DFT results

PBEsol on rescaled r2SCAN geometries gives a freestanding (100) thin film (t = 1.94 nm) of AlRh (space group Pm3̄m, #221) (13 atomic planes thick, aluminum outermost on each side) (remark: this method missed its lab check on elements' work functions) an electron work function of 4.09 eV. CCSD(T)//PBE0-D3(BJ) gives the gas-phase reaction HfCl3(acac) → HfCl3 + acac (acac: acetylacetonato) (remark: not checked against measurements) a ΔH_diss(298 K) of the bond of 537.3 kJ mol⁻¹. PBEsol on r2SCAN geometries predicts that an La atom inserted into amorphous Ta₂N (relaxed from the largest voids, site-averaged) (remark: the same calculation in r2SCAN missed its lab check; a learned potential made the glass; other atoms move most in some hops; the glass settled further at some sites; single hops understate the barrier to diffusion) has an activation energy of the lowest-barrier elementary jump of 1.97 eV and an E_sol(TS) of the lowest-barrier hop, ref. bulk La of 2.70 eV. r2SCAN+rVV10 gives an inhibitor layer of (dimethylamino)trimethylsilane (bound by SiMe3(NMe2) + H* → SiC3H9* + C2H7N) on amorphous MoO3 with 4.1 OH per nm² (a model of molybdenum's native oxide) (1.46 nm² cell, 0.7 molecules per nm²) (remark: one patch of a glass that a learned potential made) a mean interatomic distance of the Si-O bonds to the surface of 1.71 Å, a mean Q_Bader of a molecule's largest adsorbed fragment of 0.93 e and a change in cell dipole moment relative to the uninhibited surface, positive with the positive end outward of 0.45 e Å.